First-principles data

tetragonal AgZn₂BO₄ in I4̄2m, no. 121 by r²SCAN -> lowest zone-center optical phonon frequency (negative if imaginary) 83.36 1/cm
tetragonal NaAgGa₂Te₄ in I4̄, no. 82 by optB88-vdW -> effective mass of electrons 0.09 m₀